DFT results

At the PBEsol+DMFT level, Rb2Ni3S4 (Fmmm) shows a max. long-lived d moment (PM state) of 0.025 Bohr magnetons and a largest instantaneous d-shell moment m_inst of 0.958 Bohr magnetons.
At the PET-OMat-S (machine-learned potential) level, a neutral Sr vacancy in SrHf2N3 (Immm) (30-atom cell, from the pure elements) shows an energy of formation of 0.85 eV.
According to PBEsol, a neutral Zr-site vacancy (VZr) (site 1 of 2) in Zr4NbC5 (R-3m, no. 166) (30-atom host supercell, chemical potentials taken from the elemental phases) has an energy of formation of 8.49 eV.
At the r2SCAN level, a neutral Pt-on-Ir antisite (PtIr) in Sr6IrPt (P-31c, no. 163) (32-atom simulation cell) shows a D(E) averaged from about 0.4 eV below to about 0.4 eV above EF of 0.597 states/eV per atom.
At the r2SCAN+SOC level, Sc incorporated on the Zr sublattice (ScZr) in Hf3Zr3FeBi2 (P31m, no. 157) (on 1 of 9 sublattice sites) shows a D(E) averaged from about 0.4 eV below to about 0.4 eV above EF of 0.730 states/eV per atom.
According to r2SCAN+SOC, the (100) surface of ThAsS (P4/nmm) (6.0 Å film) (remark: doubtful: it includes the strain energy of another functional's geometry) has a surface energy per unit area of 1.10 J/m².
At the PBEsol level, Ag incorporated on the Ta sublattice (AgTa) in Ta2Si (I4/mcm, no. 140) (on 1 of 16 sublattice sites) shows an energy of substitution of 2.05 eV.
At the r2SCAN level, ordered GaSc1.5Al0.5N2P (Cm, no. 8) shows a mean atomic volume of 15.8 Å³ per atom.
According to HSE06, the (010) face of Sn4OF6 (P2_12_12_1, no. 19) (d_slab = 10.7 Å) has a calculated minimum direct energy gap of 4.443 eV.
At the optB88-vdW level, the (110) face of Sc3VRu4 (P4/mmm, no. 123) (d_slab = 10.9 Å) shows a D(E) averaged from about 0.2 eV below to about 0.2 eV above EF of 0.653 states/eV per atom.
At the r2SCAN level, a neutral Al-on-As antisite (next to 6 In) in In2AlAs3 (P-3m1) (24-atom cell) (remark: doubtful) shows a D(E) averaged from about 0.4 eV below to about 0.4 eV above EF of 0.392 states/eV per atom.
At the PBEsol+DMFT level, a neutral vanadium-on-Mn antisite in TaVMn2Ir2Al2 (P-4m2, no. 115) (32-atom simulation cell) shows a max. long-lived d moment (PM state) of 1.831 Bohr magnetons and a largest instantaneous d-shell moment m_inst of 2.435 Bohr magnetons.
At the PBEsol level, the (11-20) surface of NiAs-type BaO (P63/mmc) (7.5 Å film) (remark: doubtful: a label or description may not fit the structure that was computed) shows a calculated VBM–CBM gap of 1.19 eV. Measurements on bulk BaO (rocksalt, Fm-3m) find a band gap of 4.0 eV.
At the HSE06 level, Cl substituting for F (7-fold site) in SrAg6F8 (R-3) (1 in 24) shows a calculated maximum bandgap in the neighbourhood of the Fermi energy of 2.380 eV and a calculated energy gap between occupied and unoccupied states of 2.380 eV.
At the Hartree-Fock level, a neutral P-site vacancy (VP) in ordered AlP0.5As0.5 (Pca2_1, no. 29) (32-atom simulation cell) shows a net spin magnetization integrated over the cell of 1 Bohr magnetons and a maximum local spin moment of 0.221 Bohr magnetons.
At the HSE12 level, the (100) face of In2Sn5 (Immm, no. 71) (d_slab = 8.5 Å) (remark: doubtful: it includes the strain energy of another functional's geometry) shows a surface energy per unit area of 0.32 J/m².
At the HSE06 level, SnPb7S2Se4Te2 (I4/mmm, no. 139) (remark: doubtful: it includes the strain energy of another functional's geometry) shows a mixing energy relative to Sn4SSe2Te and Pb4SSe2Te in the P4/mmm structure of 7.556 meV per atom.
At the PET-OMat-S (machine-learned potential) level, a neutral Ta-site vacancy (VTa) (site 2 of 2) in ordered Zr1.5Ti1.5TaSi4 (Pm, no. 6) (32-atom host supercell, chemical potentials taken from the elemental phases) shows an energy of formation of 2.49 eV.
At the HSE06 level, HfMoN (P4/nmm) (remark: doubtful: it includes the strain energy of another functional's geometry) shows an E_f of -1.21 eV per atom.
According to LDA, the (010) face of Sc6GeSe2S3 (C2/m, no. 12) (d_slab = 11.2 Å) has a calculated VBM–CBM gap of 0.00 eV.
According to BEEF-vdW, Ba incorporated on the Sr sublattice (BaSr) in SrPdSn3 (I4mm, no. 107) (on 1 of 5 sublattice sites) (remark: doubtful: it includes the strain energy of another functional's geometry) has an energy of substitution of -0.43 eV.
At the HSE06 level, luzonite Cu3AsS4 shows a D(E) averaged from about 0.4 eV below to about 0.4 eV above EF of 0.017 states/eV per atom.
According to PBEsol, the (0001) face of Ba3Sr3Ca (P6_3/m, no. 176) (d_slab = 6.9 Å) has a calculated VBM–CBM gap of 0.00 eV.
According to HSE06+D3(BJ), ordered BeCl1.5I0.5 (Cm, no. 8) has a calculated maximum bandgap in the neighbourhood of the Fermi energy of 6.529 eV and a calculated energy gap between occupied and unoccupied states of 6.529 eV.